Simulation summary

We ran PET-MAD-S 1.6 (machine-learned potential) on Mg2La2ZnCdIn2 (space group P-4m2) and found that its excess enthalpy over a mechanical mixture of F-43m MgLaZnIn and F-43m MgLaCdIn is 0.273 meV/atom. We ran HSE06 on Mg4La4ZnCd3In4 (space group No. 215) (remark: doubtful: the k-mesh, or the interpolation on it, may be too coarse) and found that its excess enthalpy over a mechanical mixture of F-43m MgLaZnIn and F-43m MgLaCdIn is -1.873 meV/atom.